Computed values

We ran r2SCAN+rVV10 on Na3Ti2VTe6 in C2/m and found that its m$_e$* along a is 1.0 m_e and its conduction-band effective mass along b is 1.6 m_e.

We ran r2SCAN+rVV10 on Li$_3$YBr$_6$ in No. 15 and found that its m$_e$* along a is 1.3 m_e, its conduction-band effective mass along b is 1.5 m_e and its electron effective mass perpendicular to the ab plane is 1.6 m_e.

When FrSrAs in No. 129 is calculated with r2SCAN+rVV10, the m$_e$* in the ab plane is 0.20 m_e and the electron effective mass along c is 0.23 m_e.

When La$_2$IrO$_6$ in No. 14 is calculated with r²SCAN, the effective mass m$_n$* for electrons 14° away from the a axis is 2.2 m_e, the conduction-band effective mass along b is 4.2 m_e and the effective electron mass at 14° to the ab-plane normal is 7.0 m_e.

When CsZnScTe$_3$ in No. 63 is calculated with r2SCAN+rVV10, the m$_e$* along a is 0.32 m_e, the electron effective mass along c is 1.9 m_e and the conduction-band effective mass along b is 16 m_e.

We ran r²SCAN on AgPt2Se3 in P-3m1 and found that its m$_e$* in the ab plane is 0.16 m_e and its electron effective mass along c is 0.45 m_e.

We ran r2SCAN+rVV10 on BaS$_2$ in No. 15 and found that its m$_e$* along a is 0.22 m_e, its conduction-band effective mass along b is 0.78 m_e and its electron effective mass perpendicular to the ab plane is 7.1 m_e.

When Tm$_5$Re$_2$O$_{12}$ in No. 12 is calculated with r²SCAN, the conduction-band effective mass along b is 0.39 m_e, the m$_e$* (7° from [001]) is 2.1 m_e and the m$_e$* at 7° from the (100) plane normal is 3.4 m_e.